{"compound": "W3NbSi2C6", "space_group": "P3m1", "method": "PBEsol+DMFT", "largest local d moment surviving at long times in the paramagnet [μB]": 0.064, "highest instantaneous on-site magnetic moment of the d electrons [μB]": 1.651, "QP mass enhancement": 1.018}
{"compound": "LiHfNO", "space_group": "P-6m2", "method": "PBEsol on HSE06 bands + SOC", "electron mobility (directional average, 300 K) [cm²/(V s)]": 90.93, "ab-plane electron mobility μe at T = 300 K [cm²/(V s)]": 130.6, "μe along c at 300 K [cm²/(V s)]": 11.61}